Within r2SCAN+rVV10, AlMe2(OiPr) adsorbed on fluorinated α-Al2O3(0001), with 15.3 bridging F per nm² (coverage 0.73 per nm², intact) is found to have a shortest nonbonded distance from Al of the adsorbed species to F of the substrate surface of 2.76 Å.